Calculated properties

Crystal & Symmetry & Case & Method & Remark & Result \\
\hline
Mg$_{4}$TiSnO$_{8}$ & F$\bar{4}$3m, #216 & under +3% shear between [110] and [001] & r2SCAN & - & mean nearest-neighbor separation 1.945 Å; shortest Mg nearest-neighbour distance 2.043 Å; longest Mg–neighbour distance in the first coordination sphere 2.114 Å \\
Ga$_{3}$AsSb$_{2}$ & I$\bar{4}$m2, #119 & +1.2% uniaxial deformation along [001] & r2SCAN & without LO-TO splitting & highest optical phonon frequency at Γ 243 cm⁻¹ \\